Simulation summary

[HSE06 ΔSCF on r²SCAN+rVV10 geometries] (2×1)-reconstructed Si(100) surface with each dimer atom capped by one H, surface Si atom (bonded to H and 2 Si, and to C of the adsorbate; 0.1 Å above the adsorbate-free surface's top heavy atom) beside reacted EtCOOH (inserted into a surface Si-Si bond), coverage 0.85 × 10¹⁴ cm⁻² (remark: other products may be lower): core-level Si 2p3/2 binding energy (from the vacuum level of the adsorbate-free surface, calibrated to one measured line) = 104.35 eV, core-level Si 2p3/2 binding-energy shift (relative to the substrate's own line) = 0.44 eV
[PBEsol ΔSCF on r²SCAN+rVV10 geometries] (101) face of alpha-cristobalite SiO2 carrying 4.9 hydroxyls per square nanometre as single silanols, Si atom (in Cl4HOSi2; bonded to 3 Cl and Si) of the adsorbed product of the step O-Si(SiCl3)Cl2* + H2O → O-Si(SiCl3)Cl(OH)* + HCl (earlier: Si2Cl6 binds at O-H and loses Cl as HCl; SiCl3 = trichlorosilyl), coverage 0.61 × 10¹⁴ cm⁻² (remark: its lab check passed, but had no case like this; the product may have lower forms): core-level Si 2p3/2 binding energy (from the vacuum level of the adsorbate-free surface, calibrated to one measured line) = 108.61 eV, core-level Si 2p3/2 binding-energy shift (relative to the substrate's own line) = 0.20 eV